r²SCAN + one-dimensional multiphonon theory with HSE06 coupling run on cubic diamond (carbon), Pt on a lattice site (Pt_{C}), M_tot = 0 μ_B at q = +2, M_tot = 1 μ_B at q = +1 (remark: the carrier changes its orbital on the way; other routes probably dominate; such values missed their lab check badly, and real capture can be far faster) finished: hole capture cross section by direct multiphonon emission at 300 K for the defect in charge state +1 = 2.9e-22 cm²
HSE06 + one-dimensional multiphonon theory run on monoclinic zirconium oxide, Sc substitutional on Zr (Sc_{Zr}), total magnetic moment 2 μB for q = +1 and 1 μB for q = 0, metastable configuration at q = 0 (remark: the same atoms are lower as another defect; the host also self-traps holes; from an extrapolated curve; such values missed their lab check badly, and real capture can be far faster) finished: hole capture cross section by direct multiphonon emission at 300 K for the defect in charge state 0 = 2.7e-16 cm², hole capture cross section by direct multiphonon emission at 150 K for the defect in charge state 0 = 9.7e-17 cm², hole capture cross section by direct multiphonon emission at 450 K for the defect in charge state 0 = 4.6e-16 cm², hole capture coefficient C_p at 300 K by direct multiphonon capture, initial charge state 0 = 1.7e-09 cm³/s, apparent activation energy E_σ for hole capture at charge 0, from the cross-section near 300 K = 0.04 eV